DFT results

According to r²SCAN, an O vacancy with added F near the interface of amorphous HfO2 on amorphous InGaZn4O7 (1.8 Å into the amorphous InGaZn4O7 from interface 1) (remark: one site in one model; shallow levels aren't counted) has a thermodynamically stable charge state for all Fermi levels in the gap of amorphous InGaZn₄O₇ of 1 e.

At the r²SCAN level, Mg substituting for Zn, with H added, near the a-Al₂O₃/a-InGaZn₄O₇ interface (distance from interface 1 into the amorphous InGaZn₄O₇: 2.4 Å) (remark: one site in one model; shallow levels aren't counted) shows a thermodynamically stable charge state for all Fermi levels in the gap of amorphous InGaZn₄O₇ of 1 e.